DFT results

- AlH2F adsorbed on the Al-terminated (110) surface of γ-TiAl: RPBE//rev-vdW-DF2 (remark: the same calculation in rev-vdW-DF2 missed its lab check on binding energies; a bond is so stretched that an adsorbate may be little more than its pieces) Gibbs adsorption energy within the harmonic approximation at 200 °C and 10 Pa -0.26 eV, Gibbs adsorption energy within the harmonic approximation at 300 °C and 10 Pa -0.01 eV, Gibbs adsorption energy within the harmonic approximation at 400 °C and 10 Pa 0.25 eV
- cyclo[CH2CH2CH2CHCH] adsorbed on N-terminated ε-TaN(10-11): r²SCAN+rVV10//rev-vdW-DF2 (remark: the same calculation in rev-vdW-DF2 missed its lab check on binding energies) Gibbs adsorption energy within the harmonic approximation at 200 °C and 10 Pa -0.98 eV, Gibbs adsorption energy within the harmonic approximation at 300 °C and 10 Pa -0.69 eV, Gibbs adsorption energy within the harmonic approximation at 400 °C and 10 Pa -0.41 eV
- CH3I adsorbed on the Co/Si-terminated CoSi(100) surface: rev-vdW-DF2 (remark: this method missed its lab check on binding energies) Gibbs adsorption energy within the harmonic approximation at 200 °C and 10 Pa 0.10 eV, Gibbs adsorption energy within the harmonic approximation at 300 °C and 10 Pa 0.33 eV, Gibbs adsorption energy within the harmonic approximation at 400 °C and 10 Pa 0.55 eV
- Al(CH3)F2 adsorbate on W(110): RPBE//rev-vdW-DF2 (remark: the same calculation in rev-vdW-DF2 missed its lab check on binding energies; some starts fell apart, so it may be short-lived) Gibbs adsorption energy within the harmonic approximation at 200 °C and 10 Pa 0.21 eV, Gibbs adsorption energy within the harmonic approximation at 300 °C and 10 Pa 0.47 eV, Gibbs adsorption energy within the harmonic approximation at 400 °C and 10 Pa 0.74 eV
- adsorbed SiI3N(CH3)2 on the silicon-terminated (210) surface of TiSi (indexed with b < c < a): r²SCAN+rVV10//rev-vdW-DF2 (remark: the same calculation in rev-vdW-DF2 missed its lab check on binding energies) Gibbs adsorption energy within the harmonic approximation at 200 °C and 10 Pa 0.12 eV, Gibbs adsorption energy within the harmonic approximation at 300 °C and 10 Pa 0.42 eV, Gibbs adsorption energy within the harmonic approximation at 400 °C and 10 Pa 0.70 eV
- Al(hfac)Cl2 adsorbed on Al-terminated θ-CuAl2(001), hfac: hexafluoroacetylacetonate: optB88-vdW//rev-vdW-DF2 (remark: the same calculation in rev-vdW-DF2 missed its lab check on binding energies) Gibbs adsorption energy within the harmonic approximation at 200 °C and 10 Pa -1.40 eV, Gibbs adsorption energy within the harmonic approximation at 300 °C and 10 Pa -1.09 eV, Gibbs adsorption energy within the harmonic approximation at 400 °C and 10 Pa -0.79 eV
- cyclo[CH2CH2CH2CH2CHCH]* on Mo(321): rev-vdW-DF2 (remark: this method missed its lab check on binding energies) Gibbs adsorption energy within the harmonic approximation at 200 °C and 10 Pa -0.66 eV, Gibbs adsorption energy within the harmonic approximation at 300 °C and 10 Pa -0.38 eV, Gibbs adsorption energy within the harmonic approximation at 400 °C and 10 Pa -0.11 eV
- SiH3F adsorbed on Si/Ti-terminated C54-TiSi2(131) (axes a < b < c): rev-vdW-DF2 (remark: this method missed its lab check on binding energies) Gibbs adsorption energy within the harmonic approximation at 200 °C and 10 Pa -0.09 eV, Gibbs adsorption energy within the harmonic approximation at 300 °C and 10 Pa 0.16 eV, Gibbs adsorption energy within the harmonic approximation at 400 °C and 10 Pa 0.41 eV